First-principles data

Q: What does MACE-MPA-0+D3(BJ) (machine-learned potential) give for triclinic BiSb3P4Se4 (P1)?
A: The formation energy is 0.0 eV per atom.

Task: estimate the PBEsol+D3 result for monoclinic Ca4Mg2As2BiSb (Cm).
Answer: mean electron effective mass 0.29 electron masses